Simulation summary

Calculations on TaAl$_{2}$ (Cmmm) with HSE06 hybrid DFT yield an average volume per atom of 16.0 Å^3/atom.
With HSE06 hybrid DFT, we obtain for Si$_{3}$N (P6$_{3}$22) a DOS near E$_{F}$ (about ±0.2 eV) of 0.361 states/eV per atom.